The mean spectrum of 8 random O atoms in amorphous InGaZnO_x (In/Ga/Zn molar ratio 2/2/1) (pristine structure from quench run 2, 1 eV line broadening, absolute energy scale set by the measured peak of ZnO) was studied in LAK with a full core hole on r2SCAN geometries (remark: not checked against measurements; a learned potential made the glass), where its maximum cross-section σ$_{max}$ of the 1st of 2 O K-edge absorption peaks equals 0.88 Mb and its O K-edge XAS intensity at the top of peak 2 of 2 (as a cross section) equals 0.82 Mb.
Within r2SCAN with a full core hole, an O atom (neighbours Ga at 1.83 Å (which has 4 O), Zn at 2.08 Å (4 O), In at 2.18 Å (6 O), In at 2.35 Å (6 O)) in amorphous In-Ga-Zn oxide (In:Ga:Zn = 3:1:2) (defect-free, quenched sample 2, rearranged to a lower form, 1 eV broadening, energy scale calibrated to ZnO's measured peak) (remark: not checked against measurements; a learned potential made the glass) is found to have a maximum cross-section σ$_{max}$ of the 1st of 2 O K-edge absorption peaks of 1.22 Mb and an O K-edge XAS intensity at the top of peak 2 of 2 (as a cross section) of 0.72 Mb.
Within LAK with a full core hole on r2SCAN geometries, an O atom (neighbours Zn at 1.97 Å (which has 4 O), In at 2.13 Å (6 O), Ga at 2.15 Å (5 O), In at 2.21 Å (5 O)) in amorphous In-Ga-Zn oxide (In:Ga:Zn = 10:1:1) (defect-free, quenched sample 2, 1 eV broadening, energy scale calibrated to ZnO's measured peak) (remark: not checked against measurements; a learned potential made the glass) is found to have a maximum cross-section σ$_{max}$ of the 1st of 2 O K-edge absorption peaks of 1.01 Mb and an O K-edge XAS intensity at the top of peak 2 of 2 (as a cross section) of 0.80 Mb.
Within r2SCAN with half a core hole, an O atom (neighbours Ga at 1.89 Å (which has 4 O), Ga at 1.90 Å (5 O), In at 2.08 Å (6 O)) in am-InGaZnO$_4$ (pristine structure from quench run 2, 1 eV line broadening, absolute energy scale set by the measured peak of ZnO) (remark: not checked against measurements; a learned potential made the glass) is found to have a maximum cross-section σ$_{max}$ of the 1st of 2 O K-edge absorption peaks of 1.27 Mb and an O K-edge XAS intensity at the top of peak 2 of 2 (as a cross section) of 0.98 Mb.